We ran optB88-vdW//rev-vdW-DF2 on CCCHCO adsorbed on Si-terminated CoSi2(111) (remark: the same calculation in rev-vdW-DF2 missed its lab check) and found that its formation energy (against CH4(g), H2O(g) and H2(g)) is 6.50 eV. When CH3NCH/C54-TiSi2(131) (Si/Ti-terminated, axis convention a < b < c) is calculated with optB88-vdW//rev-vdW-DF2 (remark: the same calculation in rev-vdW-DF2 missed its lab check), the formation energy (against CH4(g), NH3(g) and H2(g)) is 1.19 eV. We ran r2SCAN+rVV10//rev-vdW-DF2 on CNH2 on Si-terminated RhSi(011) (MnP prototype, axes b < a < c) (remark: the same calculation in rev-vdW-DF2 missed its lab check) and found that its formation energy (against CH4(g), NH3(g) and H2(g)) is 2.17 eV. When atomic B adsorbed on Ru(10-15) is calculated with RPBE//rev-vdW-DF2 (remark: the same calculation in rev-vdW-DF2 missed its lab check), the formation energy (against BH3(g) and H2(g)) is -1.60 eV. We ran optB88-vdW//rev-vdW-DF2 on CH3NC on the mixed aluminum/iridium-terminated IrAl (110) surface (remark: the same calculation in rev-vdW-DF2 missed its lab check) and found that its formation energy (against CH4(g), NH3(g) and H2(g)) is 2.11 eV. We ran r2SCAN+rVV10//rev-vdW-DF2 on Mo(111) with adsorbed HCO (remark: the same calculation in rev-vdW-DF2 missed its lab check) and found that its formation energy (against CH4(g), H2O(g) and H2(g)) is 0.83 eV. We ran HSE on interstitial H in amorphous InGaZnO4 (mean over 10 sites with 2 Zn around the site, Fermi level at the conduction band minimum, against ½H2) (remark: a learned potential made the glass; not checked against measurements) and found that its formation energy (charge -1, counting only the hydride at -1) is 1.15 eV. We ran r2SCAN+rVV10//rev-vdW-DF2 on SiI2OH* on Si-terminated t-MoSi2(112) (remark: the same calculation in rev-vdW-DF2 missed its lab check; some starts fell apart, so it may be short-lived) and found that its formation energy (against H2O(g), SiH4(g), HI(g) and H2(g)) is -3.79 eV. When SiBr2I bound to the Si-terminated (210) face of HfSi (unit cell with b < c < a) is calculated with rev-vdW-DF2 (remark: this method missed its lab check), the formation energy (against HBr(g), SiH4(g), HI(g) and H2(g)) is -4.60 eV. When AlH3Br/γ-TiAl(110) (Al-terminated) is calculated with r2SCAN+rVV10//rev-vdW-DF2 (remark: the same calculation in rev-vdW-DF2 missed its lab check; a bond is so stretched that an adsorbate may be little more than its pieces; some starts fell apart, so it may be short-lived; the slab's lower magnetic state isn't used), the formation energy (against Al(s), HBr(g) and H2(g)) is -2.84 eV. When SiH3 on the Co/Si-terminated CoSi(100) surface at an initial Si adatom coverage of 12.8 nm⁻² (1.17 nm² cell) is calculated with r2SCAN+rVV10//rev-vdW-DF2 (remark: the same calculation in rev-vdW-DF2 missed its lab check on clean surfaces; the slab's lower magnetic state isn't used), the formation energy (against SiH4(g) and H2(g)) is -0.52 eV and the change in adsorption energy from the clean surface (positive if weaker) is 0.93 eV. When Co(0001) with adsorbed CH3CH(CH)OH is calculated with rev-vdW-DF2 (remark: this method missed its lab check), the formation energy (against CH4(g), H2O(g) and H2(g)) is 2.44 eV.